When Tl2Cu3(SeO3)6 (space group P-1) is calculated with r²SCAN+U, the Λ_50 (r2SCAN+U phonon BTE, 300 K) is 18.6 nm and the four-phonon contribution to the total scattering rate of heat-carrying phonons at 300 K (BTE, r2SCAN+U) is 13.2 %. When BaCoO₂ (space group P3₁21, No. 152) is calculated with r²SCAN+U, the Λ_50 (r2SCAN+U phonon BTE, 300 K) is 38.3 nm and the four-phonon contribution to the total scattering rate of heat-carrying phonons at 300 K (BTE, r2SCAN+U) is 11.8 %.